{"formula": "rhombohedral AgCrTe2", "sg": "R3m", "case": "evaluated at temperature T = 300 K", "xc": "r2SCAN+rVV10", "phonon frequency at 50% of cumulative κ_lat (grain size 100 nm) [1/cm]": 29, "phonon frequency at 90% of cumulative κ_lat (grain size 100 nm) [1/cm]": 215}
{"formula": "MnV3O8", "sg": "Cm", "case": "at 300 K", "xc": "r2SCAN+U", "phonon frequency at 50% of cumulative κ_lat (grain size 100 nm) [1/cm]": 83, "phonon frequency at 90% of cumulative κ_lat (grain size 100 nm) [1/cm]": 299}
{"formula": "monoclinic MgCrF4", "sg": "C2/c", "case": "evaluated at temperature T = 600 K", "xc": "r2SCAN+U", "phonon frequency at 50% of cumulative κ_lat (grain size 100 nm) [1/cm]": 86, "phonon frequency at 90% of cumulative κ_lat (grain size 100 nm) [1/cm]": 357}
{"formula": "orthorhombic Sr3P4", "sg": "Fdd2", "case": "evaluated at temperature T = 300 K", "xc": "r2SCAN+rVV10", "phonon frequency at 50% of cumulative κ_lat (grain size 100 nm) [1/cm]": 53, "phonon frequency at 90% of cumulative κ_lat (grain size 100 nm) [1/cm]": 114}
{"formula": "CaTe3O8", "sg": "C2/c", "case": "at 300 K", "xc": "r²SCAN", "phonon frequency at 50% of cumulative κ_lat (grain size 100 nm) [1/cm]": 67, "phonon frequency at 90% of cumulative κ_lat (grain size 100 nm) [1/cm]": 245}
{"formula": "monoclinic Ca2AlSbO6", "sg": "P2_1/c", "case": "evaluated at temperature T = 300 K", "xc": "r²SCAN", "phonon frequency at 50% of cumulative κ_lat (grain size 100 nm) [1/cm]": 104, "phonon frequency at 90% of cumulative κ_lat (grain size 100 nm) [1/cm]": 365}
{"formula": "CrOSe", "sg": "C2/m", "case": "at 600 K", "xc": "r²SCAN", "phonon frequency at 50% of cumulative κ_lat (grain size 100 nm) [1/cm]": 87, "phonon frequency at 90% of cumulative κ_lat (grain size 100 nm) [1/cm]": 236}
{"formula": "W3MoSe2S6", "sg": "P3m1", "case": "at 600 K", "xc": "r2SCAN+rVV10", "phonon frequency at 50% of cumulative κ_lat (grain size 100 nm) [1/cm]": 108, "phonon frequency at 90% of cumulative κ_lat (grain size 100 nm) [1/cm]": 159}
{"formula": "cubic SrLa2O4", "sg": "Fd-3m", "case": "evaluated at temperature T = 600 K", "xc": "r²SCAN", "phonon frequency at 50% of cumulative κ_lat (grain size 100 nm) [1/cm]": 56, "phonon frequency at 90% of cumulative κ_lat (grain size 100 nm) [1/cm]": 134}
{"formula": "CsNiCl3", "sg": "P63/mmc", "case": "at 300 K", "xc": "r2SCAN+U+rVV10", "phonon frequency at 50% of cumulative κ_lat (grain size 100 nm) [1/cm]": 82, "phonon frequency at 90% of cumulative κ_lat (grain size 100 nm) [1/cm]": 176}
{"formula": "trigonal Ba3Ge6O9N4", "sg": "P3", "case": "evaluated at temperature T = 300 K", "xc": "r²SCAN", "phonon frequency at 50% of cumulative κ_lat (grain size 100 nm) [1/cm]": 46, "phonon frequency at 90% of cumulative κ_lat (grain size 100 nm) [1/cm]": 187}
{"formula": "Zr2Se3S", "sg": "Pmn21", "case": "at 600 K", "xc": "r2SCAN+rVV10", "phonon frequency at 50% of cumulative κ_lat (grain size 100 nm) [1/cm]": 52, "phonon frequency at 90% of cumulative κ_lat (grain size 100 nm) [1/cm]": 122}
{"formula": "monoclinic SrBON", "sg": "P2_1/c", "case": "evaluated at temperature T = 600 K", "xc": "r²SCAN", "phonon frequency at 50% of cumulative κ_lat (grain size 100 nm) [1/cm]": 59, "phonon frequency at 90% of cumulative κ_lat (grain size 100 nm) [1/cm]": 177}
{"formula": "cubic FrY3F10", "sg": "Fm-3m", "case": "evaluated at temperature T = 600 K", "xc": "r²SCAN", "phonon frequency at 50% of cumulative κ_lat (grain size 100 nm) [1/cm]": 50, "phonon frequency at 90% of cumulative κ_lat (grain size 100 nm) [1/cm]": 192}
{"formula": "tetragonal PtCrSnO6", "sg": "P4_2nm", "case": "evaluated at temperature T = 300 K", "xc": "r²SCAN", "phonon frequency at 50% of cumulative κ_lat (grain size 100 nm) [1/cm]": 107, "phonon frequency at 90% of cumulative κ_lat (grain size 100 nm) [1/cm]": 211}
{"formula": "double perovskite K2NaAlH6", "case": "evaluated at temperature T = 300 K", "xc": "r²SCAN", "phonon frequency at 50% of cumulative κ_lat (grain size 100 nm) [1/cm]": 86, "phonon frequency at 90% of cumulative κ_lat (grain size 100 nm) [1/cm]": 241}
{"formula": "monoclinic CrV2S6", "sg": "P2/c", "case": "evaluated at temperature T = 600 K", "xc": "r2SCAN+rVV10", "phonon frequency at 50% of cumulative κ_lat (grain size 100 nm) [1/cm]": 51, "phonon frequency at 90% of cumulative κ_lat (grain size 100 nm) [1/cm]": 114}
{"formula": "monoclinic Na2AgF4", "sg": "P2_1/c", "case": "evaluated at temperature T = 300 K", "xc": "r²SCAN", "phonon frequency at 50% of cumulative κ_lat (grain size 100 nm) [1/cm]": 59, "phonon frequency at 90% of cumulative κ_lat (grain size 100 nm) [1/cm]": 176}
{"formula": "monoclinic Mg2NiNb2O8", "sg": "C2/c", "case": "evaluated at temperature T = 600 K", "xc": "r2SCAN+U", "phonon frequency at 50% of cumulative κ_lat (grain size 100 nm) [1/cm]": 85, "phonon frequency at 90% of cumulative κ_lat (grain size 100 nm) [1/cm]": 371}
{"formula": "SrNb2O4", "sg": "Pbcm", "case": "at 600 K", "xc": "r²SCAN", "phonon frequency at 50% of cumulative κ_lat (grain size 100 nm) [1/cm]": 172, "phonon frequency at 90% of cumulative κ_lat (grain size 100 nm) [1/cm]": 306}
{"formula": "monoclinic AuPS2", "sg": "Pm", "case": "evaluated at temperature T = 300 K", "xc": "r2SCAN+rVV10", "phonon frequency at 50% of cumulative κ_lat (grain size 100 nm) [1/cm]": 100, "phonon frequency at 90% of cumulative κ_lat (grain size 100 nm) [1/cm]": 223}
{"formula": "half-Heusler ZrNiSn", "sg": "F-43m", "case": "at 600 K", "xc": "r²SCAN", "phonon frequency at 50% of cumulative κ_lat (grain size 100 nm) [1/cm]": 107, "phonon frequency at 90% of cumulative κ_lat (grain size 100 nm) [1/cm]": 179}
{"formula": "tetragonal YbBi2O4Br", "sg": "P4/mmm", "case": "evaluated at temperature T = 300 K", "xc": "r²SCAN", "phonon frequency at 50% of cumulative κ_lat (grain size 100 nm) [1/cm]": 72, "phonon frequency at 90% of cumulative κ_lat (grain size 100 nm) [1/cm]": 323}
{"formula": "BaCrAsO6", "sg": "P312", "case": "at 300 K", "xc": "r2SCAN+U", "phonon frequency at 50% of cumulative κ_lat (grain size 100 nm) [1/cm]": 71, "phonon frequency at 90% of cumulative κ_lat (grain size 100 nm) [1/cm]": 227}
{"formula": "Er3BeCrS7", "sg": "P63", "case": "at 600 K", "xc": "r²SCAN", "phonon frequency at 50% of cumulative κ_lat (grain size 100 nm) [1/cm]": 43, "phonon frequency at 90% of cumulative κ_lat (grain size 100 nm) [1/cm]": 195}
{"formula": "orthorhombic Mn2CoGa", "sg": "Imm2", "case": "evaluated at temperature T = 300 K", "xc": "r²SCAN", "phonon frequency at 50% of cumulative κ_lat (grain size 100 nm) [1/cm]": 130, "phonon frequency at 90% of cumulative κ_lat (grain size 100 nm) [1/cm]": 210}
{"formula": "rhombohedral Mg2FeAsO6", "sg": "R3", "case": "evaluated at temperature T = 600 K", "xc": "r2SCAN+U", "phonon frequency at 50% of cumulative κ_lat (grain size 100 nm) [1/cm]": 116, "phonon frequency at 90% of cumulative κ_lat (grain size 100 nm) [1/cm]": 255}
{"formula": "trigonal MgCO3", "sg": "P321", "case": "evaluated at temperature T = 600 K", "xc": "r²SCAN", "phonon frequency at 50% of cumulative κ_lat (grain size 100 nm) [1/cm]": 135, "phonon frequency at 90% of cumulative κ_lat (grain size 100 nm) [1/cm]": 268}
{"formula": "LaSF", "sg": "P4/nmm", "case": "at 600 K", "xc": "r²SCAN", "phonon frequency at 50% of cumulative κ_lat (grain size 100 nm) [1/cm]": 77, "phonon frequency at 90% of cumulative κ_lat (grain size 100 nm) [1/cm]": 203}
{"formula": "tetragonal BaSiAs2", "sg": "I-42d", "case": "evaluated at temperature T = 600 K", "xc": "r2SCAN+rVV10", "phonon frequency at 50% of cumulative κ_lat (grain size 100 nm) [1/cm]": 53, "phonon frequency at 90% of cumulative κ_lat (grain size 100 nm) [1/cm]": 155}
{"formula": "CsScGeS3", "sg": "P21/m", "case": "at 600 K", "xc": "r2SCAN+rVV10", "phonon frequency at 50% of cumulative κ_lat (grain size 100 nm) [1/cm]": 57, "phonon frequency at 90% of cumulative κ_lat (grain size 100 nm) [1/cm]": 204}
{"formula": "Cu4CoGe2S7", "sg": "C2", "case": "at 300 K", "xc": "r²SCAN", "phonon frequency at 50% of cumulative κ_lat (grain size 100 nm) [1/cm]": 51, "phonon frequency at 90% of cumulative κ_lat (grain size 100 nm) [1/cm]": 94}